Simulation summary

1. TiV2N in P4/nmm, (001) surface: r2SCAN (remark: on (001), N next to Ti, H to N) DFT-r2SCAN energy of side-by-side NH3 dissociation products 0.18 eV
2. Rb2Hf3Te6 in C2/m: PBEsol cell volume per atom 33.3 Å³ per atom